| Compound | Symmetry | Case | Functional | Average nearest-neighbor distance ⟨d_NN⟩ [angstrom] | Mean first-shell distance at the Ti site [angstrom] |
|---|---|---|---|---|---|
| Ti3PtB4 | Pmmm | on the lattice of V3PtB4 | DFT-r2SCAN | 2.004 | 2.292 |